Calculated properties

Formula  Space group  Case  Theory  Remark  Result
TaNb₃PN₃  Pm  -  PET-OMat-S (machine-learned potential)  -  atomic volume 12 Å³/atom
MgAl₂H₈  -  substitutional Pb on the Al site in a sheet, 1 in 8  HSE06  doubtful  ionisation energy 4.7 eV
AlIn3P4  P-43m  -  SevenNet-0 (machine-learned potential)  -  isotropic shear modulus μ (Hill approximation) 28.48 GPa; Hill-averaged Young's modulus 73.87 GPa; mixing enthalpy with respect to F4̄3m AlP and F4̄3m InP 5.904 meV per atom; isotropic Poisson ratio (VRH) 0.297; empirically estimated Vickers hardness 4.301 GPa; isotropic aggregate VP 4.887 km/s
CaV₂As₂(112̄0) slab  P3̄m1  5.9 Å film  PBE  -  computed bandgap 0.0 eV
AlNbO₄  Pbcn  -  PBEsol  without LO-TO splitting  highest phonon wavenumber at q = 0 (without LO–TO splitting) 839 1/cm
Ni(1 1 1) slab  -  4.1 Å film  r2SCAN  -  near-Fermi-level density of states (DOS, window half-width ≈ 0.2 eV) 1.211 states/eV per atom; spin polarization near the Fermi level -75.75 %; maximum local spin moment 0.769 Bohr magnetons
willemite-II Si₃N₄  I4̄3d  neutral Si vacancy, 28-atom cell  PBE+D3(BJ)  -  total magnetization of the cell 4 Bohr magnetons; maximum local spin moment 0.615 Bohr magnetons
ZrPtSi2  Pmn21  Ir substituting for Pt, 1 in 8  PBEsol  -  ΔE_sub -0.1 eV